r²SCAN with spin–orbit coupling run on ZnHgO2 [#166] (remark: The undoped crystal's own electrons and holes change the coefficient by 10 μV/K or more up to 10¹⁸ per cm³ at 900 K, and the second set's often at heavier doping and lower temperature too. Those values hang on the gap, and on giving electrons and holes the same relaxation time. r2SCAN usually makes a gap too narrow. HSE06 gives these bands a gap of 2.28 eV) finished: equilibrium electron-hole pair density of the undoped crystal at 600 K = 2.9e+15 per cm³, equilibrium electron-hole pair density of the undoped crystal at 900 K = 2e+17 per cm³
r²SCAN with spin–orbit coupling run on kesterite-type SnMgCu2Se4 (remark: The undoped crystal's own electrons and holes change the coefficient by 10 μV/K or more up to 10¹⁸ per cm³ at 300 K, up to 10¹⁹ at 600 K and up to 10²⁰ at 900 K, and the second set's often at heavier doping and lower temperature too. Those values, of which some even have their sign reversed, hang on the gap, and on giving electrons and holes the same relaxation time. r2SCAN usually makes a gap too narrow. HSE06 gives these bands a gap of 0.93 eV) finished: equilibrium electron-hole pair density of the undoped crystal at 300 K = 4.1e+16 per cm³, equilibrium electron-hole pair density of the undoped crystal at 600 K = 1.6e+18 per cm³, equilibrium electron-hole pair density of the undoped crystal at 900 K = 9.5e+18 per cm³
r2SCAN run on PtMnSrO6 [#149], at 600 K finished: median MFP of heat-carrying phonons = 9.6 nm, median group speed of heat-conducting phonon modes = 2.4 km/s, median relaxation time τ of the heat carriers = 4.2 ps
r²SCAN+rVV10 run on BaCaMgAsP [Cmc21] (remark: without LO-TO splitting) finished: highest Γ-point phonon frequency = 327 cm^-1